DFT results

With r²SCAN, we obtain for Bi2TiO5 in Cmc21 a nearest neighbours (Ti–O) of 1.79 Å and a nearest neighbours (Bi–O) of 2.15 Å.
Calculations on BiAc2Rb3Se6 in C2/m, no. 12 with r²SCAN+rVV10 yield a nearest neighbours (Bi–Se) of 3.00 Å, a nearest neighbours (Ac–Se) of 3.11 Å and a nearest neighbours (Rb–Se) of 3.43 Å.
Calculations on Au3Pd2 in P4/mmm, no. 123 with r²SCAN yield a nearest neighbours (Pd–Au) of 2.77 Å and a nearest neighbours (Au–Au) of 2.83 Å.
Calculations on Zr5Mg in Cm, no. 8 with r²SCAN yield a nearest neighbours (Zr–Zr) of 3.10 Å and a nearest neighbours (Mg–Zr) of 3.14 Å.
With r²SCAN, we obtain for InIr6La12 in Im-3, no. 204 a nearest neighbours (Ir–Ir) of 2.74 Å, a nearest neighbours (La–Ir) of 2.74 Å and a nearest neighbours (La–In) of 3.80 Å.
With r²SCAN, we obtain for Rb3TeO3F3 in R3 a nearest neighbours (Te–O) of 1.83 Å, a nearest neighbours (Te–F) of 2.02 Å, a nearest neighbours (Rb–O) of 2.70 Å and a nearest neighbours (Rb–F) of 2.75 Å.
With r²SCAN, we obtain for Sc6GeAs3P2 in C2/m, no. 12 a nearest neighbours (Sc–P) of 2.66 Å, a nearest neighbours (Sc–As) of 2.69 Å and a nearest neighbours (Sc–Ge) of 2.74 Å.
With r²SCAN+U, we obtain for PuTl2KBr6 in P21/c, no. 14 a nearest neighbours (Pu–Br) of 2.88 Å, a nearest neighbours (K–Br) of 3.23 Å and a nearest neighbours (Tl–Br) of 3.26 Å.
With r²SCAN, we obtain for K3RbO2 in P-4m2, no. 115 a nearest neighbours (K–O) of 2.78 Å and a nearest neighbours (Rb–O) of 2.83 Å.
Calculations on Mg2K3RbGe2 in Pm, no. 6 with r²SCAN yield a nearest neighbours (Mg–Ge) of 2.60 Å, a nearest neighbours (K–Ge) of 3.63 Å, a nearest neighbours (Rb–K) of 3.64 Å and a nearest neighbours (K–K) of 3.65 Å.
Calculations on Ca7Sr6 in R-3m, no. 166 with r²SCAN yield a nearest neighbours (Ca–Ca) of 3.74 Å, a nearest neighbours (Sr–Sr) of 3.88 Å and a nearest neighbours (Sr–Ca) of 4.12 Å.
With r²SCAN, we obtain for Cu3AsF12 in Im-3m, no. 229 a nearest neighbours (As–F) of 1.73 Å and a nearest neighbours (Cu–F) of 1.90 Å.
With r²SCAN, we obtain for Pb3Ca in Pm-3m, no. 221 a nearest neighbours (Ca–Pb) of 3.47 Å.
With r²SCAN+rVV10, we obtain for SnTiSe3 in Pnma, no. 62 a nearest neighbours (Ti–Se) of 2.55 Å and a nearest neighbours (Sn–Se) of 2.70 Å.
With r²SCAN+rVV10, we obtain for Y8As3Te4Se in R-3m, no. 166 a nearest neighbours (Y–As) of 2.84 Å, a nearest neighbours (Y–Se) of 2.89 Å and a nearest neighbours (Y–Te) of 3.10 Å.
With r²SCAN, we obtain for ReLiNaCl6 in P-31c, no. 163 a nearest neighbours (Re–Cl) of 2.37 Å, a nearest neighbours (Li–Cl) of 2.54 Å and a nearest neighbours (Na–Cl) of 2.82 Å.
With r²SCAN+U, we obtain for NpPaO4 in R-3m, no. 166 a nearest neighbours (Pa–O) of 2.19 Å and a nearest neighbours (Np–O) of 2.45 Å.
With r²SCAN, we obtain for Rh5Mg2SiP2 in P4/mbm, no. 127 a nearest neighbours (Rh–P) of 2.32 Å, a nearest neighbours (Mg–P) of 2.59 Å and a nearest neighbours (Rh–Si) of 2.61 Å.
Calculations on Ti2AgLa5O7S5 in Pnma, no. 62 with r²SCAN yield a nearest neighbours (Ti–O) of 1.81 Å, a nearest neighbours (La–O) of 2.33 Å, a nearest neighbours (Ti–S) of 2.36 Å, a nearest neighbours (Ag–S) of 2.48 Å and a nearest neighbours (La–S) of 2.91 Å.
With r²SCAN, we obtain for PtDyGe in Pnma, no. 62 a nearest neighbours (Pt–Ge) of 2.54 Å and a nearest neighbours (Dy–Pt) of 2.99 Å.
Calculations on AuLa2 in I4/mcm, no. 140 with r²SCAN yield a nearest neighbours (La–Au) of 3.22 Å.
Calculations on AlTlK2F6 in R-3, no. 148 with r²SCAN yield a nearest neighbours (Al–F) of 1.82 Å, a nearest neighbours (K–F) of 2.64 Å and a nearest neighbours (Tl–F) of 2.70 Å.
Calculations on DyNi4Cd in F-43m with r²SCAN yield a nearest neighbours (Ni–Ni) of 2.44 Å, a nearest neighbours (Dy–Ni) of 2.88 Å and a nearest neighbours (Ni–Cd) of 2.88 Å.
Calculations on C36H30I2P2Pd in P-1, no. 2 with r²SCAN+rVV10 yield a nearest neighbours (C–H) of 1.08 Å, a nearest neighbours (C–C) of 1.39 Å, a nearest neighbours (C–P) of 1.81 Å, a nearest neighbours (Pd–P) of 2.36 Å and a nearest neighbours (Pd–I) of 2.63 Å.